LiInW2O8 [P2, monoclinic] by PET-OMAD-S+D3(BJ) (machine-learned potential) -> Hill shear modulus 50.06 GPa, polycrystalline Young's modulus (Hill) 131.4 GPa, Poisson's ratio (Voigt–Reuss–Hill average) 0.313, polycrystalline longitudinal sound velocity 4.942 km s⁻¹, transverse acoustic velocity v_T in polycrystalline form 2.579 km s⁻¹, θ_D from the mean sound velocity 382.2 K
AuVO2 [R-3m, rhombohedral] by MACE-MPA-0 (machine-learned potential) -> Hill shear modulus 6.99 GPa, polycrystalline Young's modulus (Hill) 19.96 GPa, elastic constant C11 111.6 GPa, elastic constant C12 107.7 GPa, elastic constant C13 16.14 GPa, elastic constant C33 34.33 GPa
PdNi3Ti2Si2 [Pmm2, orthorhombic] by PET-OMat-S (machine-learned potential) -> Hill shear modulus 30.01 GPa, polycrystalline Young's modulus (Hill) 84.92 GPa
Nb2RuPt [P4/mmm, tetragonal] by MACE-MPA-0 (machine-learned potential) -> Hill shear modulus 63.68 GPa, polycrystalline Young's modulus (Hill) 172.4 GPa, elastic constant C11 283.4 GPa, elastic constant C12 122.6 GPa, elastic constant C13 163.1 GPa, elastic constant C33 321.4 GPa